When Nb2Si5C4Ge3 in R3m (at 1 GPa) is calculated with r2SCAN meta-GGA, the calculated bandgap energy is 0.00 eV.

We ran DFT (PBEsol) on As1 Ba1 Pb1 in No. 11 (remark: doubtful: it relaxed to a cell whose proportions differ from the given one's by over 8%) and found that its calculated bandgap energy is 0.00 eV.

We ran HSE06 hybrid DFT on Ag3 Pt6 Ru1 in No. 156 and found that its calculated bandgap energy is 0.00 eV.

When Cu1 Pd1 Sn6 in No. 148 (on the lattice of PdAuSn6) is calculated with HSE06 hybrid DFT, the calculated bandgap energy is 0.00 eV.

When C4Cl3CoO4Ge in R3 (at 1.5 GPa) is calculated with HSE06+D3(BJ), the calculated bandgap energy is 4.60 eV.

We ran DFT (PBEsol) on I1 O6 Pt1 Rb1 in No. 162 and found that its calculated bandgap energy is 0.00 eV.

We ran HSE06 hybrid DFT on Al1 Cr1 Hf1 Ru1 in No. 216 (+1.6% biaxial strain in the (111) plane) and found that its calculated bandgap energy is 0.35 eV.

We ran GW (G₀W₀@PBEsol) on ordered Hf0.8Zr0.2S2 in No. 12 and found that its calculated bandgap energy is 1.79 eV.

When Hf6MnAs2 in P-62m is calculated with HSE06 hybrid DFT, the calculated bandgap energy is 0.00 eV.

We ran DD-r2SCANH on Na2 S3 Si1 in No. 36 and found that its calculated bandgap energy is 5.29 eV.

When Cu1 In1 Pd1 Ti1 in No. 216 is calculated with M06-SX, the calculated bandgap energy is 0.00 eV.

When ordered Sn0.75Ge0.25O2 in No. 71 (-1.6% biaxial strain in the (001) plane) is calculated with r2SCAN meta-GGA, the calculated bandgap energy is 2.08 eV.

When ordered AlTa0.5Nb0.5O4 in No. 30 (at 12 GPa) is calculated with PBE0@PBE, the calculated bandgap energy is 5.78 eV.

When LaAlO3 in P21/m is calculated with HSE06 hybrid DFT, the calculated bandgap energy is 5.91 eV. In experiments on LaAlO3 (perovskite), the band gap is 5.6 eV (d-state bandgap).

We ran DFT (PBEsol) on Lu2 Mg2 Pt3 in No. 166 (on the lattice of Mg2Sc2Pt3) and found that its calculated bandgap energy is 0.00 eV.

When Mo3 Ti4 in No. 8 (+2% biaxial strain in the (010) plane, other dimensions held) is calculated with HSE06 hybrid DFT, the calculated bandgap energy is 0.00 eV.

We ran HSE06 hybrid DFT on NbPt3 in I4/mmm and found that its calculated bandgap energy is 0.00 eV.

We ran HSE06+D3 on Mo2 Se4 Te2 W1 in No. 156 (+3.6% uniaxial strain along [11-20], other dimensions held) and found that its calculated bandgap energy is 0.71 eV.

When Ga2 In1 Se2 Te1 in No. 156 (at 2 GPa) is calculated with M06-HF, the calculated bandgap energy is 5.26 eV.

We ran HSE06 hybrid DFT on wurtzite CdO and found that its calculated bandgap energy is 0.88 eV. In the lab, CdO (Fm-3m) shows an optical gap of 2.5 eV.

When YGaB2O6 in R-3 is calculated with HSE06 hybrid DFT, the calculated bandgap energy is 6.97 eV.

We ran DFT (PBEsol) on Cd5 Ni2 Zr1 in No. 139 and found that its calculated bandgap energy is 0.00 eV.

When Cu4In3Bi in C2/m is calculated with HSE06 hybrid DFT, the calculated bandgap energy is 0.00 eV.

When Ge1 Mg1 Pb2 Te4 in No. 65 (at 4 GPa) is calculated with TPSS, the calculated bandgap energy is 0.00 eV.

We ran HSE06 hybrid DFT on Nb1 Se3 Te3 Zr2 in No. 156 and found that its calculated bandgap energy is 0.00 eV.

We ran r2SCAN+D3(BJ)+SOC on Bi1 Ir1 S1 in No. 198 (-1.2% uniaxial strain along [001]) and found that its calculated bandgap energy is 0.79 eV.

When Ag1 Cu1 Sn1 in No. 166 is calculated with DFT (PBEsol), the calculated bandgap energy is 0.00 eV.

We ran HSE06+D3(BJ) on C7H10NO5P in P-1 (at 2 GPa) and found that its calculated bandgap energy is 4.38 eV.

When Ba2 Pb1 S4 Sr1 in No. 10 is calculated with HSE06 hybrid DFT, the calculated bandgap energy is 3.01 eV.

When C3 Ge1 Si2 in No. 8 is calculated with HSE06 hybrid DFT, the calculated bandgap energy is 2.43 eV.

We ran DFT (PBEsol) on chalcopyrite CuInS2 (+3% uniaxial strain along [100], other dimensions held) and found that its calculated bandgap energy is 0.00 eV. Experimentally, unstrained CuInS2 (tetragonal, I-42d) has a band gap of 1.5 eV (direct).

We ran r2SCAN meta-GGA on Rh1 S1 Sb1 in No. 31 (+1.5% uniaxial strain along [100], other dimensions held) (remark: doubtful: the gap is so narrow that the bands may be crossed or inverted) and found that its calculated bandgap energy is 0.12 eV.